Task: estimate the hybrid DFT (HSE06) result for a $\mathrm{Si_{Al}}$-$\mathrm{Ca_{Al}}$ pair in AlN (spin-1/2 center with charge +1 and roughly C1 symmetry).
Answer: total spin-up minus spin-down population of the Al atoms -0.01 electrons, total spin-up minus spin-down population of the Ca atoms 0.05 electrons, total spin-up minus spin-down population of the N atoms 0.96 electrons and total spin-up minus spin-down population of the Si atoms 0.00 electrons

Task: estimate the PBEsol on HSE06 geometries result for Al on Si's site next to Al on Si's site in 4H-SiC in P63mc (4H polytype, charge 0, spin 1, on the quasi-cubic site of Si and the quasi-cubic site of Si, about Cs symmetry) (remark: the ground state is unsure; probably depends on the cell's size).
Answer: total spin-up minus spin-down population of the Al atoms 0.05 electrons, total spin-up minus spin-down population of the C atoms 1.81 electrons and total spin-up minus spin-down population of the Si atoms 0.14 electrons

Q: What does DD-PBE0 on HSE06 geometries give for a $\mathrm{F_{O}}$-$\mathrm{C_{Al}}$ pair in alpha-Al$_{2}$O$_{3}$ in R-3c (spin-1/2 center with charge +3 and roughly C1 symmetry)?
A: The total spin-up minus spin-down population of the Al atoms is -0.02 electrons, the total spin-up minus spin-down population of the C atoms is 0.00 electrons, the total spin-up minus spin-down population of the F atoms is 0.00 electrons and the total spin-up minus spin-down population of the O atoms is 1.02 electrons.

Task: estimate the r2SCAN on HSE06 geometries result for Al on Hf's site next to La on Hf's site in HfZrO4 in Pc (polar orthorhombic phase, Hf and Zr in alternate (001) planes, charge -1, spin 1/2, about C1 symmetry) (remark: this charge is never the stable one).
Answer: total spin-up minus spin-down population of the Al atoms -0.01 electrons, total spin-up minus spin-down population of the Hf atoms 0.00 electrons, total spin-up minus spin-down population of the La atoms 0.01 electrons, total spin-up minus spin-down population of the O atoms 1.01 electrons and total spin-up minus spin-down population of the Zr atoms -0.01 electrons